{"formula": "tetragonal ordered Ba2.5Sr0.5LaIn4", "sg": "I4/mmm", "xc": "SevenNet-0 (machine-learned potential)", "bulk modulus B0 [GPa]": 28}
{"formula": "orthorhombic Ni5Ge(1 0 0)", "sg": "Cmmm", "case": "t_film = 10.6 Å", "xc": "DFT-HSE06", "theoretical energy band gap [eV]": 0.0}
{"formula": "tetragonal Pt5NiGeSi2(1 0 0)", "sg": "I-4m2", "case": "t_film = 5.8 Å", "xc": "DFT-r2SCAN", "remark": "doubtful: the cell's symmetry or starting geometry may have kept it from a lower structure", "surface formation energy [J m⁻²]": 1.5}
{"formula": "trigonal RaCoO6At(11-20)", "sg": "P312", "case": "t_film = 5.2 Å", "xc": "SCAN+rVV10", "E_vac − E_CBM [eV]": 5.0}
{"formula": "monoclinic Tl5F3Br2", "sg": "C2/m", "case": "F-site O (4-fold site), substitution level 1/9", "xc": "DFT-PBEsol", "substitutional energy [eV]": 2.9}
{"formula": "hexagonal FrCoBr3", "sg": "P6_3/mmc", "xc": "HSEsol", "theoretical largest gap near EF [eV]": 2.520, "theoretical electronic gap between occupied and empty levels [eV]": 2.520, "maximum local spin moment [μ_B]": 2.642}
{"formula": "Mg2CdTeO6", "sg": "R3", "case": "neutral Te vacancy, 40-atom cell", "xc": "PBEsol+D3(BJ)", "net spin magnetisation per cell [μ_B]": 6.002, "maximum local spin moment [μ_B]": 0.670}
{"formula": "tetragonal Hf2RhAu3(1 1 0)", "sg": "P4mm", "case": "t_film = 7.4 Å", "xc": "r2SCAN+SOC", "electron work function [eV]": 4.6}
{"formula": "monoclinic Ti2Mo3Si4", "sg": "P2_1/c", "case": "Si-site Bi (next to 4 Mo, 1 Si and 4 Ti), substitution level 1/16", "xc": "HISS", "density of states within about 0.4 eV of the Fermi energy [states/eV per atom]": 0.427}
{"formula": "cubic FePt6Cu", "sg": "Fm-3m", "case": "neutral Fe antisite on the Cu site, periodic cell with 32 atoms", "xc": "r2SCAN+rVV10", "remark": "not the ground state; doubtful", "net spin magnetisation per cell [μ_B]": 22.43}
{"formula": "Si3Te4", "sg": "C2/m", "xc": "MS2", "density of states within about 0.4 eV of the Fermi energy [states/eV per atom]": 0.323}
{"formula": "Sr2RhGa", "sg": "R3m", "xc": "DFT-HSE06", "density of states within about 0.4 eV of the Fermi energy [states/eV per atom]": 0.614}
{"formula": "orthorhombic Ag2CdGeSe2Te2(1 1 0)", "sg": "Fmm2", "case": "t_film = 9.2 Å", "xc": "HISS+SOC", "theoretical energy band gap [eV]": 1.6}
{"formula": "monoclinic BaFeN3(0 1 0)", "sg": "C2/m", "case": "t_film = 6.6 Å", "xc": "DFT-r2SCAN", "remark": "doubtful", "density of states within about 0.2 eV of the Fermi energy [states/eV per atom]": 0.124, "spin polarisation of the electronic states near the Fermi level [%]": 19.72, "maximum local spin moment [μ_B]": 1.461}
{"formula": "monoclinic RbCrCl3", "sg": "C2/c", "xc": "DFT-HSE06", "remark": "not the ground state", "ΔHf [eV atom⁻¹]": -1.8}
{"formula": "Sc2AuAg3", "sg": "P4mm", "case": "W substituting for Sc (next to 9 Ag and 1 Au), 1 in 8", "xc": "DFT-HSE06", "density of states within about 0.4 eV of the Fermi energy [states/eV per atom]": 0.278}
{"formula": "rhombohedral Sc4TlIn3Se8", "sg": "R-3m", "xc": "MACE-MPA-0 (machine-learned potential)", "C44 [GPa]": 22.77, "largest normal-mode wavenumber at the simulation cell's Brillouin-zone center [cm⁻¹]": 252.4, "energy of mixing ΔE_mix (reference states: ScInSe2 and ScTlSe2, both in space group R-3m) [meV atom⁻¹]": 1.678, "νH": 0.225, "longitudinal sound velocity vl (polycrystalline) [km/s]": 3.554, "S-wave velocity of the polycrystalline material [km/s]": 2.116}
{"formula": "tetragonal Ru2Ir9Co", "sg": "P4/mmm", "case": "Co-site Ga, substitution level 1/4", "xc": "DFT-PBEsol", "substitutional energy [eV]": -0.4}
{"formula": "monoclinic ordered TiSnS2.5Se1.5", "sg": "Cm", "case": "neutral vacant S site (site 3 of 4), 24-atom cell, chemical potentials of the pure elements", "xc": "r2SCAN+rVV10", "remark": "doubtful: it includes the strain energy of another functional's geometry", "energy of formation [eV]": 1.4}
{"formula": "trigonal Ni2AuIn2", "sg": "P3m1", "case": "neutral vacant Au site (11-fold site), 30-atom cell, chemical potentials of the pure elements", "xc": "DFT-PBEsol", "energy of formation [eV]": 1.8}
{"formula": "tetragonal PtPd3Au2", "sg": "P4/mmm", "case": "neutral Pt antisite on the Au site, periodic cell with 24 atoms", "xc": "HSE12s", "density of states within about 0.4 eV of the Fermi energy [states/eV per atom]": 0.802}
{"formula": "monoclinic ordered HgAl1.5Ga0.5Se2", "sg": "Cm", "xc": "PET-MAD-S 1.6 (machine-learned potential)", "V/N [Å3/atom]": 28}
{"formula": "SrCaMnBiO6", "sg": "Cm", "xc": "AM05", "density of states within about 0.4 eV of the Fermi energy [states/eV per atom]": 0.219, "spin polarisation of the electronic states near the Fermi level [%]": 17.17, "maximum local spin moment [μ_B]": 2.721}
{"formula": "monoclinic La2Zn2In3", "sg": "P2_1/m", "case": "Zn-site Ga, substitution level 1/8", "xc": "r2SCAN+D4", "remark": "doubtful: the average over energy may be far from the value at the Fermi level itself, and can even change the other way", "density of states within about 0.4 eV of the Fermi energy [states/eV per atom]": 0.381}
{"formula": "orthorhombic CdHg2Te3", "sg": "F222", "xc": "DFT-r2SCAN", "density of states within about 0.2 eV of the Fermi energy [states/eV per atom]": 0.395}
{"formula": "tetragonal ZnSb2", "sg": "P4_32_12", "case": "Zn-site Al, substitution level 1/8", "xc": "DFT-PBEsol", "substitutional energy [eV]": 0.4}
{"formula": "V3B2", "sg": "P4/mbm", "case": "Ni substituting for V (12-fold site), 8.33% Ni", "xc": "DFT-r2SCAN", "a-axis length [Å]": 5.669, "c-axis lattice parameter [Å]": 3.000, "average distance from the impurity site to the 12 nearest atoms [Å]": 2.479, "ΔV/V (per-atom volumes) [%]": -1.332}
{"formula": "orthorhombic Ni10InSn5", "sg": "Immm", "xc": "DFT-PBEsol", "V/N [Å3/atom]": 14}
{"formula": "orthorhombic MgHg2Se3", "sg": "Imm2", "xc": "DFT-HSE06", "a-axis length [Å]": 4.333, "unit cell dimension b [Å]": 12.93, "c-axis lattice parameter [Å]": 6.076, "density ρ [g/cc]": 6.460, "mean nearest-neighbour distance [Å]": 2.612, "shortest nearest-neighbor distance [Å]": 2.583}
{"formula": "orthorhombic Ga3N2P(1 0 0)", "sg": "Imm2", "case": "t_film = 6.8 Å", "xc": "DFT (LDA)", "valence band maximum below the vacuum level [eV]": 5.6}
{"formula": "Ge2Bi2Se5", "case": "2D sheet", "xc": "DFT-r2SCAN", "a-axis length [Å]": 4.076, "thickness between the outermost atoms [Å]": 13.52}
{"formula": "tetragonal RbLi2F3", "sg": "I4/mmm", "case": "neutral vacant Li site, periodic cell with 30 atoms", "xc": "DFT-PBEsol", "net spin magnetisation per cell [μ_B]": 1, "maximum local spin moment [μ_B]": 0.112}